DFT results

According to r2SCAN, As1 Ba2 Pd6 Zn1 (C2/m, no. 12) has a shear modulus of 24.7 GPa, an E-modulus of 66.8 GPa, a transverse contraction ratio of 0.35, a calculated density of 8.01 g/cm³, a modulus of hydrostatic compression of 74.4 GPa and a universal elastic anisotropy (A_U) of 1.0. At the r2SCAN level, Cd1 F6 Ir1 (R3̄, no. 148) shows a shear modulus of 13.3 GPa, an E-modulus of 34.6 GPa, a transverse contraction ratio of 0.30, a calculated density of 6.22 g/cm³, a modulus of hydrostatic compression of 27.2 GPa and a universal elastic anisotropy (A_U) of 4.8. At the r2SCAN level, Al4 Ir1 La1 (Cmcm, no. 63) shows a shear modulus of 58.5 GPa, an E-modulus of 144 GPa, a transverse contraction ratio of 0.23, a calculated density of 6.23 g/cm³, a modulus of hydrostatic compression of 89.3 GPa and a universal elastic anisotropy (A_U) of 0.22. According to r2SCAN, Pt3 Th7 (P6₃mc, no. 186) has a shear modulus of 27.5 GPa, an E-modulus of 74.4 GPa, a transverse contraction ratio of 0.35, a calculated density of 13 g/cm³, a modulus of hydrostatic compression of 82.8 GPa and a universal elastic anisotropy (A_U) of 0.01.